Computed values

When Mn⁴⁺-activated Rb2SiF6 under a pressure of 6 GPa is calculated with our DFT code and PySCF (periodic CASCI), the E_abs(⁴A_2 → ⁴T_2) is 2.566 eV, the Stokes shift of the ⁴T_2 band is 0.405 eV and the luminescence energy is 1.797 eV.